A surface Zn atom (bonded to 4 O; 1.2 Å below the adsorbate-free surface's top heavy atom; one of 2 alike) beside the adsorbed product of the step O-H* + In(acac)3 → O-In(acac)2* + Hacac on hydroxylated wurtzite ZnO(0001), with 5.6 bridging OH per nm² (coverage 0.92 per nm²) was studied in HSE06 ΔSCF on r2SCAN+rVV10 geometries (remark: its lab check passed, but had no case like this; the slab has an unscreened polarization field; the slab's own field lowers the top's lines by roughly 0.2 eV against the substrate's; its calibration, in a metal, may not carry over; the product may have lower forms), where its core-level Zn 2p3/2 binding energy (from the vacuum level of the adsorbate-free surface, calibrated to one measured line) equals 1024.44 eV.

the aqueous cleavage of the Si-H bond of SiH2(CH3)-H (a cluster model of hydrogen-rich SiC or SiCO) by F⁻ (3 further explicit waters, etchant at 1 mol/L, associative path) was studied in ωB97M-V/SMD//B3LYP-D4 (remark: this method missed its lab check), where its electronic energy of the reactant complex relative to the separated reactants equals -15.2 kJ/mol, its electronic energy of the first transition state relative to the separated reactants (Si-F forms) equals 15.7 kJ/mol, its electronic energy of the intermediate relative to the separated reactants (adduct) equals 4.7 kJ/mol, its electronic energy of the second transition state relative to the separated reactants (Si-H breaks and H transfer) equals 62.1 kJ/mol and its electronic energy of the product complex relative to the separated reactants equals -53.3 kJ/mol.

Within r2SCAN meta-GGA, W_i in amorphous LaAlO3 (defect charge +4, ensemble average over cells) (remark: not checked against measurements; a learned potential made the glass; a lower path may be missing) is found to have a barrier to migrate 10 Å from its lowest site of 3.56 eV.

Within harmonic transition-state theory on optB88-vdW//rev-vdW-DF2, the elementary step Si3H8* → SiH3SiH2SiH2* + H* on the Ni/Si-terminated NiSi(111) surface precovered by 1.9 Me-amd nm⁻² (1.54 nm² cell, Me-amd: N,N'-dimethylacetamidinate) (remark: the same calculation in rev-vdW-DF2 missed its lab check on clean surfaces' barriers; the layer rearranges into a higher form than its reference, and a lower one may exist; the search may have missed a lower arrangement of the layer; the saddle is mainly another motion than the bond's breaking; may be too fast, as any rise to the separated fragments isn't counted; a reactant or product has no intact minimum) is found to have a log10 of the reaction probability per collision from the gas (300 °C, if the layer doesn't block it) of -2.6.

Within PBEsol ΔSCF on r2SCAN+rVV10 geometries, an Al atom (in C4H10AlO; bonded to O and C, and to 3 O of the surface) of the adsorbed product of the step O-H* + AlMe2(OiPr) → O-AlMe(OiPr)* + CH4 on hydroxylated m-ZrO2(001) slab with 7.5 bridge-bonded OH per nm² of surface (surface coverage 0.93 nm⁻²) (remark: its lab check passed, but had no case like this; its calibration, in a metal, may not carry over; the product may have lower forms) is found to have a core-level Al 2p3/2 binding energy (from the vacuum level of the adsorbate-free surface, calibrated to one measured line) of 78.17 eV.

Ag on Si's site in zinc-blende SiGe (F-43m) (an ordered alloy, charge +1, spin 1, about Cs symmetry, nucleus: Si with 4 Ge at 2.40 Å, 5.97 Å from the atom with the most spin, mean of 4 alike) was studied in DD-PBE0 on HSE06 geometries (remark: the isotropic part lacks core polarization), where its isotropic ²⁹Si hyperfine coupling a equals -3.59 MHz and its axial ²⁹Si hyperfine coupling b (A∥ = a + 2b) equals -1.27 MHz.

The reaction Ta(NMe2)5 → Ta(NMe2)4* + NMe2* (dissociative adsorption) on bare Pt(111) surface (cell cross-section 1.07 nm² parallel to the surface) was studied in rev-vdW-DF2//r2SCAN+rVV10 (remark: not checked against measurements; its electronic state is in doubt), where its reaction energy (from the separated reactants to the product) equals -1.65 eV.

An O atom (bonded to 3 In and 1 Zn; 3.10 Å from the defect) at an O vacancy (charge +2; the missing O was bonded to 2 In and 1 Ga; nearest metals Ga at 1.3 Å, In at 2.4 Å, In at 2.5 Å, Zn at 2.9 Å and In at 3.3 Å) in a-InGaZnO (In:Ga:Zn = 10:1:1) was studied in LAK on r2SCAN geometries (remark: such values missed their lab check; a learned potential made the glass; includes a lasting rearrangement of the glass), where its quadrupole coupling C_Q of ¹⁷O equals -2.20 MHz.

Within rev-vdW-DF2, the elementary step RuO4(ads) → RuO3(ads) + O(ads) on CsCl-structured RuSi(110) terminated by both Ru and Si, at N(CH3)2 precoverage of 4.1 nm⁻² (0.97 nm² of surface per periodic cell) (remark: this method missed its lab check on clean surfaces' barriers; the surface itself rearranges; the layer rearranges into a higher form than its reference, and a lower one may exist; only an estimate, as no saddle converged) is found to have an energy of the transition state relative to the gas-phase reactant of -2.96 eV and an energy of the transition state less that on the clean surface, both relative to the gas of 0.89 eV.

Within PBEsol ΔSCF on r2SCAN geometries, a Ti atom (bonded to 5 N at 2.04 to 2.33 Å, 1 O at 2.12 Å and 1 Cl at 2.48 Å; bonded to the added Cl; in the electrode's outer plane) at interstitial Cl (2.3 Å into the monoclinic ZrO2(010) from the electrode's outer plane) in a stack of m-ZrO2(010) with TiN(001) top and bottom electrodes and 5.5 additional O atoms per nm² (remark: atoms' shifts narrowly missed their lab check; one small model of the interface) is found to have a core-level Ti 2p binding-energy shift (relative to the same atom without the defect) of 0.03 eV, an initial-state part of the Ti 2p shift (relative to the same atom without the defect) of 0.11 eV and a final-state (screening) part of the Ti 2p shift (relative to the same atom without the defect) of -0.08 eV.

a shorted metal-ferroelectric-metal structure of Pca2_1 Hf0.5Zr0.5O2(001) with Ta-terminated TaN(111) as top and bottom electrodes (cation-ordered alloy, 8 cation planes thick, rocksalt TaN coherently strained to the film, sharp interfaces, no domain walls, P with respect to cubic fluorite, fluorine excess of 1/2 per outermost cation at the upper interface, P away from that interface) was studied in HSE06 band edges on the r2SCAN+rVV10 line-up (remark: this method missed its lab check; an electrode reconstructed), where its electron barrier (interface that the polarization points away from) equals 1.78 eV, its electron barrier (interface that the polarization points toward) equals 2.22 eV, its hole barrier (interface that the polarization points away from) equals 4.00 eV and its hole barrier (interface that the polarization points toward) equals 3.56 eV.

Within r2SCAN+rVV10, the reaction Si-CH3 + H2S → Si-SH + CH4 of one molecule with one Si-CH3 bond in organosilicate glass (SiCOH) with one methyl group to each Si (modelled as Si22C22O33H66) (at one 1.85 Å bond picked for a low product, with the attacked Si bonded to 2 O and 2 C, and the leaving C to 3 H and 1 Si at angles of 111°, 111° and 112° to the bond, at the transition state) (remark: the glass is a bond-switching model) is found to have a Bader charge of the attacked Si of 2.99 e, a Bader charge of the leaving C of -0.51 e, a Bader charge of the molecule's S of -0.45 e and a Bader charge of the transferred H of 0.08 e.

The reaction Si-H + HCl → Si-Cl + H2 of one molecule with one Si-H bond in amorphous Si:H at 10 at.% H concentration (cell composition H12Si108) (via the lowest-energy TS located among the bonds studied) was studied in PBE0-D3(BJ) on r2SCAN+rVV10 geometries (remark: barely checked against measurements; a learned potential made the glass; probably about 0.2 eV too low, to judge by coupled cluster on molecules; a higher saddle may lie on the way), where its activation barrier (from the molecule's lowest state beside the bond) equals 1.03 eV.

the reaction Pt(CH3)3(Cp)* → Pt(CH3)2(Cp)* + CH3* on Si-terminated PtSi(011) (axes b < a < c) precovered with 2.5 H per nm² (1.58 nm² cell) was studied in harmonic transition-state theory on optB88-vdW//rev-vdW-DF2 (remark: the same calculation in rev-vdW-DF2 missed its lab check on clean surfaces' barriers; only an estimate, as no saddle converged; may be too fast, as any rise to the separated fragments isn't counted), where its log10 of the forward rate constant in s⁻¹ (200 °C) equals 8.9, its log10 of the forward rate constant in s⁻¹ (300 °C) equals 9.6 and its log10 of the forward rate constant in s⁻¹ (400 °C) equals 10.1.

the reaction CH3OH* → CH3O* + H* on Hf/N-terminated HfN(100) was studied in harmonic transition-state theory on RPBE//rev-vdW-DF2, where its log10 of the forward rate constant in s⁻¹ (200 °C) equals 10.0, its log10 of the forward rate constant in s⁻¹ (300 °C) equals 10.5, its log10 of the forward rate constant in s⁻¹ (400 °C) equals 10.8, its log10 of the backward rate constant in s⁻¹ (300 °C, per site at unit coverages) equals -5.6 and its log10 of the reaction probability per collision from the gas (300 °C) equals -3.4.

Within ωB97X-D3(BJ), the TaHBr4 + SiH4 → TaH2Br3 + SiH3Br TS (ligand exchange, gas phase) (on the singlet potential energy surface) is found to have a magnitude of the imaginary frequency of 242 cm-1, a Ta-Si distance (additional bond between the two reactants) of 3.21 Å, a Ta-Si Mayer bond order (additional bond between the two reactants) of 0.20 and a total Hirshfeld charge on the first reactant's atoms of 0.02 e.

Within PBEsol ΔSCF on r2SCAN+rVV10 geometries, a Xe atom (bonded to La of the surface) of reacted XeF2 (split into Xe (on La) and 2 × F (on La)) on bare hexagonal La2O3(0001) (coverage 0.83 per nm²) (remark: its lab check passed, but had no case like this; other products may be lower; a little less sure, as it converged slowly) is found to have a core-level Xe 3d5/2 binding energy (from the vacuum level of the adsorbate-free surface, calibrated to one measured line) of 675.95 eV.

S-substituted tetragonal Hf0.5Zr0.5O2 (P42/nmc) with S on 1.56% of the anion sites (zero stress, one Hf16Zr16O63S special quasirandom structure (SQS)) was studied in GGA-PBEsol (remark: the same calculation in r2SCAN+rVV10 missed its lab check; the tetragonal cell is distorted, and is tetragonal only on average; linear only in small fields; functionals disagree widely; the atoms moved further after the cell was relaxed, which leaves some stress), where its mean static permittivity (at fixed strain) equals 43.0, its lowest principal static permittivity (at fixed strain) equals 20.7, its middle principal static permittivity (at fixed strain) equals 50.7 and its highest principal static permittivity (at fixed strain) equals 57.4.

Within r2SCAN+rVV10, the reaction Zr* + 4 F* + 3 HBr(g) → ZrFBr3(g) + 3 HF(g) at the added Zr atom (originally bonded to 6 F) on β-ZrF4(100) with one added ZrF4 unit (simulation cell with a 1.54 nm² cross-section parallel to the surface) (remark: this method missed its lab check on which materials etch) is found to have an overall reaction energy per atom removed of 2.57 eV.

Mo diffusing interstitially in zircon (ZrSiO4) (path: the lowest for long-range travel along one line, charge +2) was studied in HSE06 hybrid DFT (remark: not checked against measurements), where its migration barrier equals 1.09 eV and its migration volume (positive if pressure raises the barrier) equals 3.1 Å³.

Within rev-vdW-DF2, the band of the torsion of CH3 bonded to N (mixed with the Hf-N stretch of N bonded to two C and Hf; one mode per cell) at the reacting site after the step N-H* + Hf(NEtMe)4 → N-Hf(NEtMe)3* + HNEtMe on α-cristobalite SiO2(101) with 4.9 NH2 per nm² (1.6 nm² cell) (remark: not checked against measurements; one of several forms of this termination; the product may have lower forms) is found to have an infrared intensity (per cell, field normal to the surface) of 2.3 km/mol.

Within transition-state theory on RPBE//r2SCAN+rVV10, the etch step CH2F2(g) → CH2F (on 1 O and 1 Y) + F (on 3 Y) (CH2F2 breaking its C-F bond) on bare bixbyite Y2O3(111) slab (computational cell spanning 1.94 nm² in the surface plane) (remark: not checked against measurements) is found to have a log10 of the rate of crossing the barrier in s⁻¹ (from the gas at 1 Torr, per free site, 250 °C) of -9.6, a log10 of the rate of crossing the barrier in s⁻¹ (from the gas at 1 Torr, per free site, 600 °C) of -4.6, a log10 of the rate constant of crossing the barrier in s⁻¹ (from the adsorbed state, 25 °C) of -10.1 and a log10 of the rate constant of crossing the barrier in s⁻¹ (from the adsorbed state, 250 °C) of -0.1.

the reaction Ir(MeCp)(cod)* → Ir(cyclo[CH2CH2CHCHCH2CHCHCH])(MeCp)* + H* on Ir(100) (cod: 1,5-cyclooctadiene) was studied in RPBE//rev-vdW-DF2, where its activation barrier from the adsorbed reactant equals 0.69 eV and its energy of the transition state relative to the gas-phase reactant equals 0.79 eV.

An ordered alloy with Se on 1 of 16 Ru sites in Ru (P63/mmc) (neutral Ru15Se cell of symmetry Pm) was studied in r2SCAN meta-GGA (remark: good to about 1 Å³), where its volume change per Se atom (from the pure host) equals 3.0 Å³.